First-principles data

Zr3CN (R3c), S substituting for C, 1 in 6 by r²SCAN -> density of states within about 0.4 eV of the Fermi energy 0.542 states/eV per atom